Crystal; Symmetry; Functional; Result
tetragonal YNiSn3; No. 107; r²SCAN; "nearest neighbours (Ni–Sn) 2.45 Å; nearest neighbours (Y–Ni) 3.20 Å"
orthorhombic Cd3(CO3)(SeO3)(OH)2; No. 62; r2SCAN+rVV10; "nearest neighbours (H–O) 0.97 Å; nearest neighbours (C–O) 1.29 Å; nearest neighbours (Se–O) 1.69 Å; nearest neighbours (Cd–O) 2.20 Å"
PdPt14Ga; Amm2; r²SCAN; "nearest neighbours (Pt–Ga) 2.72 Å; nearest neighbours (Pt–Pt) 2.73 Å; nearest neighbours (Pd–Ga) 2.75 Å"
tetragonal HfTaAl2; No. 123; r²SCAN; "nearest neighbours (Al–Al) 2.91 Å; nearest neighbours (Hf–Ta) 2.91 Å"
monoclinic C4H4N4Cl2; No. 14; r2SCAN+rVV10; "nearest neighbours (H–N) 1.01 Å; nearest neighbours (C–N) 1.31 Å; nearest neighbours (C–Cl) 1.74 Å"
tetragonal SrAu4Al2; No. 139; r²SCAN; "nearest neighbours (Al–Al) 2.74 Å; nearest neighbours (Au–Au) 2.79 Å; nearest neighbours (Sr–Au) 2.96 Å"
CaCoO3; P-1; r2SCAN+U; "nearest neighbours (Co–O) 1.83 Å; nearest neighbours (Ca–O) 2.36 Å"
orthorhombic TaRuSe4; No. 31; r2SCAN+rVV10; "nearest neighbours (Ta–Se) 2.48 Å; nearest neighbours (Ru–Se) 2.52 Å"